PBEsol ΔSCF on HSE06 geometries predicts that a Si atom (bonded to 4 Si at 2.35 to 2.39 Å; 2.3 Å from the defect's centre; 3.3 Å into the Si from the interface) at a Si vacancy (charge -1; spin moment 1 μB; 4.8 Å into the Si from the interface) in a stack of (001)Si/SiO2 structure (model no. 3) (remark: atoms' shifts narrowly missed their lab check; one small model of the interface; atoms move off their sites; the frozen core made Si's shifts 12% too large in test molecules) has a Si 2p binding energy shift due to initial-state effects, relative to the line averaged over the silicon interior before the defect is introduced of -0.35 eV and a Si 2p BE shift due to core-hole screening, relative to the mean line inside the Si in the absence of the defect of -0.01 eV.